DFT results

When Sc3CuO6 (P-1) is calculated with r2SCAN meta-GGA (remark: doubtful), the static dielectric constant is 18.1.

When chalcopyrite CuTlSe₂ is calculated with DFT (PBEsol), the shear modulus (Hill average) is 18.92 GPa, the Young's modulus (Hill average) is 51.06 GPa, the elastic constant C11 is 70.39 GPa, the elastic constant C12 is 49.52 GPa, the elastic constant C13 is 48.97 GPa and the elastic constant C33 is 71.59 GPa.

We ran HSE06 hybrid DFT on MgScYAl (F4̄3m, no. 216) and found that its volume is 22.7 Å³ per atom.

When SrCaLa2Pt (P4/mmm) is calculated with DFT (PBEsol), the bulk modulus is 38 GPa.